With r2SCAN+rVV10, we obtain for Pca21-phase ZrO2 doped with 6.25% La and 6.25% Gd (cation-site basis) and containing 3.12% compensating O vacancies (O-site basis) (cell and ions relaxed to zero stress, single Zr28La2Gd2O62 SQS cell, single-domain state, 1 along the long axis, 3 along P measured from the fluorite phase) (remark: not checked against measurements; the polar phase is strongly distorted) a stress-form piezoelectric constant (e31) of 1.47 C/m2, a stress-form piezoelectric constant (e32) of -0.76 C/m2, a stress-form piezoelectric constant (e15) of 0.26 C/m2 and a stress-form piezoelectric constant (e24) of 1.06 C/m2.